DFT results

RPBE on rescaled rev-vdW-DF2 geometries predicts that Sb in place of one Si atom 4.1 Å below the Si-terminated NbSi2(10-12) surface (remark: the same calculation in rev-vdW-DF2 missed its lab check on pure metals) has a substitution energy of Sb for Si (Sb referenced to gas-phase SbH3 minus 3/2 H2, Si to solid Si) of 0.44 eV. hybrid DFT (HSE06) predicts that the complex formed by an O interstitial and an Al substitutional in diamond cubic silicon (in its lowest form at each charge) has a relaxation volume in charge state +1 with the Fermi level at the valence band maximum of 8.6 Å3, a relaxation volume for q = +1, E_F at the CBM of 5.8 Å3, a min. slope of formation energy vs. (001) biaxial tensile strain across orientational variants of the defect, q = +1, E_F = VBM of -140 meV/%, a biaxial strain coefficient of the defect formation energy ((001) plane, tensile positive), highest value over all orientations, charge state +1, Fermi energy at the valence-band edge of 81 meV/%, a dE_f/dε for uniaxial stress ∥ [110] (ε > 0 in tension, q = +1, E_F = E_VBM, min. over orientations) of -71 meV/% and a max. dE_f/dε over orientations (uniaxial stress ∥ [110], tensile ε > 0, q = +1, E_F = E_VBM) of 147 meV/%. ωB97M-V//ωB97X-D3(BJ) predicts that the reaction GeH(OH)⁺(g) → GeH(g) + OH⁺(g) (remark: not checked against measurements) has a dissociation energy D_0 of 8.21 eV. DFT (LDA) predicts that wurtzite GaN with Zn on 16.7% of the cation sites and Si on 16.7% of the cation sites (stress-free, one quasi-random Ga32Zn8Si8N48 cell, single domain) (remark: not checked against measurements) has a 33 component of the piezoelectric stress tensor e of 0.79 C/m², a 31 component of the piezoelectric stress tensor e of -0.45 C/m², a 15 component of the piezoelectric stress tensor e of -0.31 C/m² and a piezoelectric stress constant e31,f of a clamped thin film of -0.66 C/m². HSE06 on r²SCAN+rVV10 geometries predicts that the (31-40) 180° domain wall in wurtzite ZnO (an IDB* with a kink every 3½ cells, whose step moves those kinks) (remark: not checked against measurements; small changes of the gap are unreliable) has a calculated bandgap (of a single domain, on the supercell's k-mesh) of 2.5 eV, a calculated bandgap (with the walls, on the supercell's k-mesh) of 2.5 eV, a valence-band edge shift with respect to the single domain of 0.03 eV and a conduction-band edge shift relative to a single domain of 0.03 eV. transition-state theory on HSE06-D3(BJ)//r²SCAN+rVV10 predicts that the reaction SiMe3(NMe2) → SiMe3* + NMe2* (SiMe3(NMe2) = (dimethylamino)trimethylsilane) on aminated m-HfO2(001) (3.8 μ-NH2 and 3.8 μ-OH per nm²) (1.06 nm² cell, gas at 10 Pa) (remark: r2SCAN+rVV10 missed its lab check on sticking probabilities; the product can fall back, so it assumes a further step that takes 1 s; the slab has a lower form; with estimated vibrations) has a log10 of the net turnover frequency in s⁻¹ at 150 °C, neglecting competing reactions of -15.4, a log10 of the net turnover frequency in s⁻¹ at 250 °C, neglecting competing reactions of -15.4, a log10 of the net turnover frequency in s⁻¹ at 350 °C, neglecting competing reactions of -15.4 and a log10 of the net turnover frequency in s⁻¹ at 450 °C, neglecting competing reactions of -15.4. rev-vdW-DF2 gives cyclo[C(CH2CH3)(SiCl)CHCHCHCH]* → cyclo[C(CH2CH3)(Si)CHCHCHCH]* + Cl* on the Si-terminated (111) surface of NiSi2 (remark: this method missed its lab check) an activation barrier relative to the adsorbed reactant of 0.94 eV. LAK on r²SCAN geometries gives a Zn atom (bonded to 4 O; 3.53 Å from the defect) at an O vacancy (charge 0; the missing O was bonded to 1 Ga and 2 Zn; nearest metals Ga at 1.6 Å, Zn at 1.7 Å, Zn at 1.8 Å, In at 3.0 Å and Ga at 3.4 Å) in amorphous In-Ga-Zn oxide (In:Ga:Zn = 5:1:3) (remark: such values missed their lab check; a learned potential made the glass) a C_Q (e²qQ/h) of ⁶⁷Zn of 41.6 MHz. DFT (r2SCAN) gives the complex formed by an O-on-N antisite defect and a N-on-O antisite defect in sinoite (disilicon dinitride oxide) (charge 0, atom: N with 2 Si at 1.59 to 1.63 Å, part of the defect) a net Bader charge on N in the ground state of -2.22 e and a Bader charge difference Δq of N (defective minus pristine crystal) of 0.09 e. r²SCAN ΔSCF on HSE06 geometries gives an O atom (bonded to 1 Al at 1.76 Å and 2 In at 2.10 to 2.23 Å; 0.1 Å into the amorphous Al2O3 from the interface) in a stack of Al2O3/InAs(001) stack (In-terminated substrate) (remark: atoms' shifts narrowly missed their lab check; one small model of the interface) an O 1s XPS peak shift towards higher binding energy from the average position inside the amorphous Al2O3 of -0.94 eV. r²SCAN+rVV10 on r²SCAN geometries predicts that an extra La atom in amorphous sp²-bonded BN (mean over cells' lowest sites) (remark: not checked against measurements; the glass is a bond-switching model; a charge between them is left out, as it didn't stay on the guest) has a (+3/+1) charge transition level above the VBM of 0.22 eV. hybrid DFT (HSE06) predicts that the H2 interstitial in amorphous In-Ga oxide with a cation ratio of In:Ga = 1:1 (remark: a learned potential made the glass; not checked against measurements) has a σ of the lowest single-step E_a over void-adjacent sites (H2 → M–H + O–H, q = 0) of 0.11 eV and a std. dev. among sites neighboring voids of the lowest single-hop E_a for H2 migration (charge 0) of 0.40 eV. ωB97X-D3(BJ) gives gaseous C2F3Br⁺ (doublet, cation of: bromotrifluoroethylene) a least positive Hirshfeld partial charge among the fluorine atoms of 0.06 e, a highest net charge on an individual fluorine atom from Hirshfeld population analysis of 0.07 e, a least positive Hirshfeld partial charge among the carbon atoms of 0.13 e, a highest net charge on an individual carbon atom from Hirshfeld population analysis of 0.29 e, a stockholder (Hirshfeld) charge on Br of 0.36 e and an integrated spin density on each F atom (Hirshfeld partitioning) of 0.08. HSE06 on r²SCAN geometries gives an O atom (bonded to 1 In, 1 Ga and 1 Zn; to 2 In, 1 Ga and 1 Zn without the defect; 3.38 Å from the defect) at an O vacancy holding one H (charge -1; as H on metal; the missing O was bonded to 3 In and 1 Ga; nearest metals Zn at 1.4 Å, In at 1.8 Å, In at 2.3 Å, Ga at 3.0 Å and Ga at 3.5 Å) in amorphous InGaZnO4 of low density (5.53 g/cm³) (remark: such values missed their lab check; a learned potential made the glass; metals trap two of the electrons, and in HSE06 such forms are almost never as stable as charge +1; includes a lasting rearrangement of the glass; the sign means little, as η is near 1) a nuclear quadrupole coupling constant C_Q of ¹⁷O of 3.60 MHz. harmonic transition-state theory on rev-vdW-DF2 gives the reaction MoCp2Cl2* + Si* → MoCp2Cl* + SiCl* on Mo(110) (remark: this method missed its lab check on barriers; the barrier may be too low, as DFT didn't follow the whole path; the barrier may be far too high, as the path may not begin at the reactant's lowest pose) a log10 of the forward rate constant in s⁻¹ at 200 °C, per site at unit coverages of -1.6, a log10 of the forward rate constant in s⁻¹ at 300 °C, per site at unit coverages of 1.0, a log10 of the forward rate constant in s⁻¹ at 400 °C, per site at unit coverages of 2.8 and a log10 of the reverse rate coefficient in s⁻¹ per surface site at 300 °C, for unit coverages of the reacting species of -20.5. DFT (PBEsol) gives the band of the bend of SiH bonded to three C (mixed with the motion of the slab's own bonds; skeletal bend at C bonded to four Si; the 3rd highest in wavenumber of 3 such; one mode per cell) at the reacting site after the step SiH4(g) → SiH3* + H* (at two bonded surface atoms (bare Si and bare C)) on 4H-SiC(11-20) slab with H atoms on the remaining surface sites (1.1 nm² cell) (remark: the product may have lower forms; less sure, as it couples to atoms that were held) a harmonic vibrational wavenumber ν̃ of 706 cm^-1. RPBE//rev-vdW-DF2 gives Hf(NH2)Cl4 on Hf/N-terminated HfN(100) (remark: the same calculation in rev-vdW-DF2 missed its lab check; the program warned about an electronic state) a formation energy ΔE_f with respect to solid hafnium and gaseous HCl, NH3 and H2 of -9.22 eV. r²SCAN+rVV10 predicts that tetragonal P42/nmc ZrO2 with Ca substituting 3.12% of the cation sites and charge-compensating vacancies on 1.56% of the O sites (stress-free, one quasi-random Zr31CaO63 cell) (remark: not checked against measurements) has a B_VRH of 189 GPa and an arithmetic mean of the Voigt and Reuss shear moduli of 74 GPa. ωB97M-V/C-PCM//B3LYP-D4 gives the aqueous cleavage of the Si-O bond of Si(OCH3)2(CH2OC(O)(C(CH3)(=CH2)))-OCH3 by acid hydrolysis with H3O⁺ (3 further explicit waters, etchant at 1 mol/L, associative path) (remark: this method missed its lab check; probably too high, as the hydronium must stay beside the bond) a Gibbs free energy barrier at 25 °C (largest rise from the reactants or any preceding minimum) of 64.9 kJ mol⁻¹ and a log10 of the Eyring rate constant per bond (s⁻¹) at 25 °C and 1 M etchant of 1.4. transition-state theory on RPBE//r²SCAN+rVV10 predicts that the reaction Ge (adatom) + Si (top layer) → Ge (top layer) + Si (adatom) (an adatom's exchange into the top layer) on clean Si(001)-2×1 with −3.0% in-plane biaxial strain (2.22 nm² cell) (remark: not checked against measurements; a spin crossing wasn't calculated; a structure isn't fully relaxed; its electronic state is in doubt) has a log10[k(400 °C)/s⁻¹] of 3.8, a log10[k(600 °C)/s⁻¹] of 5.9, a log10[k(800 °C)/s⁻¹] of 7.3 and a log10[k(1000 °C)/s⁻¹] of 8.2. r²SCAN-D4//PBE0-D3(BJ) gives the gas-phase reaction Ti(CH3CH(CH3)O)4 → Ti(CH3CH(CH3)O)3 + CH3CH(CH3)O (remark: not checked against measurements) an enthalpy of reaction at 298 K of 407.6 kJ mol⁻¹. RPBE predicts that GB diffusion of Ni in fcc Ag, Σ9 (221)[1-10] symmetric tilt boundary (remark: the same calculation in r2SCAN missed its lab check; may depend on the cell's width) has a migration barrier of the Ni_Ag–V_Ag complex in the [1-10] direction of 0.33 eV and a migration barrier of the Ni_Ag–V_Ag complex in the [11-4] direction of 0.58 eV. B2GP-PLYP-D3(BJ)//ωB97X-D3(BJ) gives the unimolecular gas-phase decomposition of Si(CF3)F to SiF + CF3 (remark: not checked against measurements) a 0 K bond dissociation energy of 2.92 eV. PBEsol (partly with r²SCAN force constants) + T-matrix and Boltzmann transport predicts that a vacancy on As's site in cubic BAs (F-43m) (charge +1, no free-carrier scattering) (remark: the same calculation in r2SCAN missed its lab check on dopants that give free carriers; rough, as it's largely extrapolated to long waves; from a small supercell, whose images affect the defect strongly; a lower structure may have been missed; this charge state may not be the stable one) has a κ_ph (T = 300 K, n_def = 1 × 10²¹ cm⁻³) of 29.7 W m⁻¹ K⁻¹. rev-vdW-DF2 predicts that Rh(acac) adsorbed on Rh(111) precovered with 2.5 I per nm² (1.57 nm² cell, acac: acetylacetonate) (remark: this method missed its lab check on clean surfaces) has a formation energy ΔE_f with respect to solid rhodium and gaseous CH4, H2O and H2 of 5.34 eV. optB88-vdW//rev-vdW-DF2 predicts that the reaction cyclo[CH(SiH2)CHCHCHCH]* → (Cp)* + SiH2* on Si-terminated CoSi2(111) (remark: the same calculation in rev-vdW-DF2 missed its lab check) has an activation barrier relative to the adsorbed reactant of 0.32 eV. rev-vdW-DF2 gives Ta(CH3CH(CH2)CH3)Br4 on Al-terminated Al3Ta(110) a Bader net charge Q_ads of -1.65 e, a work function change upon adsorption at one adsorbate per 1.4 nm² of 0.46 eV and a highest harmonic wavenumber of the adsorbate of 3009 cm^-1. scalar-relativistic LDA gives an isolated system of one neutral silicon atom and one neutral krypton atom (lowest electronic state found, relative to the separate atoms) (remark: not checked against measurements) a pair interaction energy at an interatomic distance of 0.5 Å of 1037.5 eV, a pair interaction energy at an interatomic distance of 0.6 Å of 587.5 eV, a pair interaction energy at an interatomic distance of 0.7 Å of 349.9 eV, a pair interaction energy at an interatomic distance of 0.8 Å of 224.0 eV, a pair interaction energy at an interatomic distance of 0.9 Å of 150.6 eV and a pair interaction energy at an interatomic distance of 1 Å of 103.6 eV. r²SCAN+rVV10 gives diffusion of the Si vacancy along the coincidence interface of Pnma NiSi(010) with two sheets of graphene (matched at 4:21 surface cells, rotated by 12.6°, graphene strained by 2.4% and 1%) (remark: the same calculation in r2SCAN missed its lab check; an idealized interface) a migration barrier along [100] of 1.16 eV, a migration barrier along [00-1] of 1.16 eV, a lowest-direction migration energy relative to bulk of 0.19 eV and a migration barrier in the easiest direction minus the bulk's, plus the segregation energy of -0.93 eV. HSE06-D3(BJ)//r²SCAN+rVV10 gives the etch step (*O)2Si(CH3)2 + HCl(g) → (*O)2SiCl(CH3) + CH4(g) (HCl replacing CH3) on amorphous SiO2 with 4.1 Si-CH3 per nm² (at the Si that starts bonded to O at 1.64, O at 1.65, C at 1.84 and C at 1.85 Å, whose 1.84 Å bond breaks, 1.45 nm² cell) (remark: may include the release of crowding strain; one patch of a glass that a learned potential made; one site of one small amorphous model) a calculated E_LUMO − E_HOMO of the reacted thin slab (surface states counted, any gas product removed) of 7.33 eV, a vacuum-referenced energy of the slab's highest occupied state after reaction and desorption of any volatile product of -8.33 eV and a position of the slab's lowest empty electronic level after the step and loss of any gaseous product (vacuum level set to zero) of -1.00 eV. RPBE//rev-vdW-DF2 gives surface decomposition of Ta(CH3)2* to Ta(CH2)(CH3)* + H* on the Si termination of TaSi2(10-12) (remark: the barrier may be too low, as DFT didn't follow the whole path) an activation barrier relative to the adsorbed reactant of 0.81 eV. PBEsol + Boltzmann transport with a constant mean free path predicts that MoSi2-type CuHf2 (I4/mmm, #139) (r2SCAN structure) (remark: the same calculation in r2SCAN missed its lab check; a component's sign depends on the scattering that is assumed) has a low-field ordinary Hall constant at 295 K for a field applied along the a direction (positive if hole-like) of -4.98 ×10⁻¹⁰ m³/C, a low-field ordinary Hall coefficient R_H at 295 K for B ∥ c of -2.00 ×10⁻¹⁰ m³/C and an ordinary R_H at 295 K (low-field limit, directional average, negative if electron-like) of -3.98 ×10⁻¹⁰ m³/C.